## amorphous Si₂N₂O with NH₂, OH and NH surface densities of 1.7, 3.4 and 3.4 nm⁻², respectively, etch step (*N)(*O)2Si(NH2) + HF(g) → (*N)(*O)SiF(NH2) + *OH (HF breaking the Si-O back bond), at the Si that starts bonded to O at 1.63, O at 1.64, N at 1.71 and N at 1.72 Å, whose 1.63 Å bond breaks, 1.18 nm² cell
RPBE//r²SCAN+rVV10 results
remark: not checked against measurements; one patch of a glass that a learned potential made; one site of one small amorphous model; the surface is metastable, as it has a lower form
E_ads = E(surface + reactant) − E(surface) − E(reactant): -0.61 eV
energy of reaction from isolated reactants to product at the most favorable site sampled: -0.09 eV

## α-cristobalite SiO2(101) with 4.9 single silanols per nm², reaction O-WCl4* + ZnEt2 → O-WEtCl3* + ZnEtCl (ligand swap with a co-reactant; following O-H* + WCl5 → O-WCl4* + HCl; the grafted W is bonded to one O and one OH of the surface), 1.63 nm² cell
RPBE//r²SCAN+rVV10 results
remark: not checked against measurements
adsorption energy before reaction, E(adsorbed) − E(separated): 0.46 eV
energy change on going from the separated reactants to the separated products: -0.97 eV
reaction energy from separated reactants to separated products, best site found: -0.62 eV
reaction energy excluding product desorption (separated reactants to adsorbed products): -0.25 eV
energy required to desorb the gaseous product: -0.73 eV

## bare m-HfO₂(1̄11), reaction H2O → OH* + H* (dissociative adsorption), 1.31 nm² cell
RPBE//r²SCAN+rVV10 results
remark: not checked against measurements
E(pre-reaction complex) − E(surface) − E(gas-phase reactant): -0.68 eV
ΔE_rxn (separated reactants → product): -0.76 eV
reaction energy referenced to the separated reactants, for the most favourable site found: -0.83 eV

## H/Ge(110) at a coverage of one H on every top-layer Ge atom, etch step (*Ge)(*GeH)GeI2 + HI(g) → (*Ge)GeI3 + *GeH2 (HI breaking the Ge-Ge chain bond; once the site has reacted with 1 HI), 1.36 nm² cell
HSE06-D3(BJ)//r²SCAN+rVV10 results
remark: not checked against measurements
E_ads = E(surface + reactant) − E(surface) − E(reactant): -0.37 eV

## OH-terminated β-Ga₂O₃(010) with 5.8 terminal OH/nm² plus 5.8 bridging OH/nm², reaction OH* + H2O2 → OOH* + H2O (surface group's replacement), 1.37 nm² cell
rev-vdW-DF2//r²SCAN+rVV10 results
remark: not checked against measurements
adsorption energy before reaction, E(adsorbed) − E(separated): -0.92 eV
energy change on going from the separated reactants to the separated products: 0.36 eV
reaction energy from separated reactants to separated products, best site found: -0.14 eV
reaction energy excluding product desorption (separated reactants to adsorbed products): -0.78 eV
energy required to desorb the gaseous product: 1.14 eV

## β-phase Si₃N₄ (0001) surface functionalized with NH₂ at 6.0 groups/nm² and NH at 6.0 groups/nm², etch step (*N)2HfF2 + HF(g) → (*N)HfF3 + *NH (HF breaking the Hf-N back bond; once the site has reacted with 1 HF; Hf in place of the reacting Si atom; the site also has a dative bond to *NH; the site also has a dative bond to *NH2), 1.50 nm² cell
r²SCAN+rVV10 results
remark: not checked against measurements
E_ads = E(surface + reactant) − E(surface) − E(reactant): -0.86 eV

## hydroxylated wurtzite ZnO(0001), with 5.6 bridging OH per nm², reaction O-H* + BCl3 → O-BCl2* + HCl (first ligand exchange), 1.08 nm² cell
HSE06-D3(BJ)//r²SCAN+rVV10 results
remark: not checked against measurements; includes a rearrangement of the surface; other bonds change too; the polar slab has an unscreened field
E(pre-reaction complex) − E(surface) − E(gas-phase reactant): -2.95 eV

## Si(100)-2×1 saturated with coadsorbed NH₂ and H (one pair per dimer, all NH₂ on one side of the row), reaction N-H* + AlCl3 → N-AlCl2* + HCl (first ligand exchange), 1.18 nm² cell
HSE06-D3(BJ)//r²SCAN+rVV10 with a ωB97M-V cluster correction results
remark: not checked against measurements
E(pre-reaction complex) − E(surface) − E(gas-phase reactant): -2.15 eV
final-state energy with the by-product desorbed, referenced to the isolated reactants: -0.89 eV
energy change on going from infinitely separated reactants to surface-bound products, before any desorb: -1.24 eV
ΔE_des (gaseous product): 0.35 eV

## Si0.5Ge0.5(100), with OH on each dimer's Si and H on its Ge, on alternate sides of the row, etch step (*GeH)(*Si)2Si(OH) + HF(g) → (*Si)2SiF(OH) + *GeH2 (HF breaking the Si-Ge dimer bond), at a site where one Si atom starts bonded to O at 1.66, Si at 2.35, Si at 2.37, Ge at 2.47 Å, 1.22 nm² cell
ωB97M-V//r²SCAN+rVV10 results
remark: not checked against measurements; one random arrangement of the alloy
E_ads of the reactant prior to reaction (more negative = stronger binding): -0.65 eV
ΔE from the separated reactants to the product: -1.61 eV